Computed values

- monoclinic Y4Pb7Ge in Cm, #8: DFT (PBEsol) formation energy per atom -0.5 eV/atom
- Ti3GaAl2 in Cmmm: DFT (r2SCAN) formation energy per atom -0.5 eV/atom
- Sc2Tl2SSe3 in P3m1: PET-OMAD-S (machine-learned potential) formation energy per atom -1.3 eV/atom
- rhombohedral CaZn3V2O8 in R-3m, #166: DFT (PBEsol) formation energy per atom -2.0 eV/atom
- CaLu2SbN in P4/mmm: hybrid DFT (HSE06) (remark: doubtful: it includes the strain energy of another functional's geometry) formation energy per atom -1.0 eV/atom
- monoclinic Mg2TaN3 in C2/c, #15: r2SCAN+SOC (remark: doubtful: it includes the strain energy of another functional's geometry) formation energy per atom -1.3 eV/atom
- tetragonal Cs2K2AuCl3 in P4/mmm, #123: DFT-LDA formation energy per atom -1.6 eV/atom
- rhombohedral ruthenium(III) oxide (Ru2O3) in R-3c, #167: DFT (PBEsol) formation energy per atom -0.8 eV/atom
- PtNiO4 in P2/m: OFR2 (remark: doubtful: it includes the strain energy of another functional's geometry) formation energy per atom -0.7 eV/atom
- trigonal KLiPtF6 in P312, #149: r2SCAN+SOC formation energy per atom -2.4 eV/atom
- CaSnF6 in P312: DFT (PBEsol) formation energy per atom -3.1 eV/atom
- GaAlP2 in Pmm2: DFT (r2SCAN) formation energy per atom -0.6 eV/atom